| formula | case | functional | remark | calculated energy gap change due to doping, between the band edges of host character [eV] |
|---|---|---|---|---|
| 3C-SiC (F-43m) containing 3.0×10²¹ cm⁻³ of substitutional Te_C (6.25% of the C sublattice) | periodic neutral impurities, r2SCAN lattice of the undoped host, spin-orbit coupling neglected | DFT (r2SCAN) | the same calculation in HSE06 missed its lab check | -0.567 |
| P63mc 4H-SiC with 2.78% Ga occupancy of the Si sublattice (1.3×10²¹ cm⁻³) | ordered neutral h-site dopants, 4 C neighbors, undoped-host lattice (r2SCAN), site sym. 3m, w/o SOC | DFT (r2SCAN) | the same calculation in HSE06 missed its lab check; another form is close in energy, and other methods may prefer it | -0.061 |
| Sn-doped 4H-SiC (P6₃mc, 1.56% of C sites substituted, 7.6×10²⁰ cm⁻³) | ordered neutral h-site dopants, 4 Si neighbors, undoped-host lattice (r2SCAN), site sym. 3m, w/o SOC | DFT (r2SCAN) | the same calculation in HSE06 missed its lab check; another form is close in energy, and other methods may prefer it; other states lie between the host-like edges | 0.106 |
| Sn-doped Si (Fd-3m, 9.2×10²⁰ cm⁻³, 1.85 at.% substitutional Sn) | periodic neutral impurities, r2SCAN lattice of the undoped host, spin-orbit coupling neglected | LAK on r2SCAN geometries | the same calculation in HSE06 missed its lab check | -0.070 |
| 4H-SiC (P63mc) with Te on 0.781% of the Si sites (3.8×10²⁰ cm⁻³) | periodic array of neutral dopants, site beside 4 C (hexagonal), at the undoped r2SCAN lattice, site symmetry 3m, no spin-orbit coupling | TASK on r2SCAN geometries | not checked against measurements; another form is close in energy, and other methods may prefer it; other states lie between the host-like edges | 0.015 |
| 2H-MoSe₂ (P63/mmc) with 6.25% of the Se atoms replaced by As (2.0×10²¹ cm⁻³) | neutral dopants periodically arranged in the layered bulk, cell fixed to the undoped r2SCAN+rVV10 one, spin-orbit interaction omitted | r2SCAN on r2SCAN+rVV10 geometries | the same calculation in HSE06 missed its lab check | -0.209 |
| Ga-doped Si₃Ge (P-4m2, 1.04% of Si sites substituted, 3.8×10²⁰ cm⁻³) | ordered alloy, periodic array of neutral dopants, site beside 2 Si and 2 Ge, at the undoped r2SCAN lattice, site symmetry mm2, no spin-orbit coupling | DFT (r2SCAN) | the same calculation in HSE06 missed its lab check; another form is close in energy, and other methods may prefer it | -0.047 |
| SiGe:Al (F-43m, [Al] = 1.5×10²¹ cm⁻³, 6.25% of the Ge sublattice) | long-range-ordered alloy, regularly spaced neutral dopants, constrained to the pristine r2SCAN cell, no SO coupling | TASK on r2SCAN geometries | the same calculation in HSE06 missed its lab check | -0.094 |
| heavily magnesium-doped GaN (P63mc, 2.78% of the gallium replaced, 1.2×10²¹ dopant atoms/cm³) | periodic neutral impurities, r2SCAN lattice of the undoped host, spin-orbit coupling neglected | LAK on r2SCAN geometries | the same calculation in HSE06 missed its lab check | 0.032 |
| 2H-WS2 (P63/mmc) with Cl on 6.25% of the S sites (2.3×10²¹ cm⁻³) | bulk layered crystal, periodic array of neutral dopants, at the undoped r2SCAN+rVV10 lattice, no spin-orbit coupling | HSE06 on r2SCAN+rVV10 geometries | this method missed its lab check | -0.238 |
| heavily fluorine-doped In₂O₃ (Ia-3) with 4.17% oxygen-site substitution (1.9×10²¹ cm⁻³) | periodic neutral impurities, r2SCAN lattice of the undoped host, spin-orbit coupling neglected | HSE06 on r2SCAN geometries | this method missed its lab check | -0.243 |
| 3C-SiC (F-43m) with Ga on 3.7% of the Si sites (1.8×10²¹ cm⁻³) | periodic array of neutral dopants, at the undoped r2SCAN lattice, no spin-orbit coupling | HSE06 on r2SCAN geometries | this method missed its lab check | -0.152 |